Simulation summary

- an adatom of Zr on free-standing monolayer 2H-MoSe2: r2SCAN+rVV10 most stable charge with Fermi level in mid gap 1 e